First-principles data

Task: estimate the r²SCAN+rVV10 result for monoclinic Cu5Ge2Te7 [C2].
Answer: total DOS at the Fermi energy calculated with SOC 0.27 per eV per atom

Q: What does r²SCAN give for orthorhombic TaV5Mo6 [Immm]?
A: The total DOS at the Fermi energy calculated with SOC is 0.64 per eV per atom.

Task: estimate the r²SCAN result for hexagonal Sr2NiAuP2 [P-6m2].
Answer: total DOS at the Fermi energy calculated with SOC 0.29 per eV per atom

Q: What does r²SCAN give for tetragonal Ta6MnRu [I4/mmm]?
A: The total DOS at the Fermi energy calculated with SOC is 0.50 per eV per atom and the cohesive energy per atom with spin-orbit coupling (SOC) is 6.97 eV atom⁻¹.

Task: estimate the r²SCAN result for tetragonal Zr3AuZn2 [P4/mmm].
Answer: total DOS at the Fermi energy calculated with SOC 0.76 per eV per atom

Q: What does r²SCAN give for tetragonal ordered Mg0.75Zn0.25Pt [I4/mmm]?
A: The total DOS at the Fermi energy calculated with SOC is 0.21 per eV per atom and the cohesive energy per atom with spin-orbit coupling (SOC) is 4.21 eV atom⁻¹.

Q: What does r²SCAN give for orthorhombic V12WSi3 [Pmmm]?
A: The total DOS at the Fermi energy calculated with SOC is 0.94 per eV per atom and the cohesive energy per atom with spin-orbit coupling (SOC) is 5.20 eV atom⁻¹.

Q: What does r²SCAN give for Pt3AuSn6 [R-3m]?
A: The total DOS at the Fermi energy calculated with SOC is 0.28 per eV per atom.